AlCuCl2Br2 [Cm]
functional: DFT (LDA)
remark: doubtful
harmonic mean of the directional hole effective masses: 2.241 m_0

Ti7TaSiC3 [Cm]
functional: DFT (PBE)
mean atomic volume: 14.9 Å3/atom

CoScF5 [Cmcm]
functional: PBE+U
lattice constant a: 3.895 Å
length of lattice vector b: 10.37 Å
unit cell dimension c: 10.11 Å

L12 Au3Pt, uniaxially strained by +1% along [111], zero transverse strain
functional: DFT (r2SCAN)
nearest-neighbor distance averaged over all atoms: 2.883 Å
minimum distance from Pt to its nearest neighbors: 2.883 Å
maximum distance from Pt to its first-shell neighbors: 2.902 Å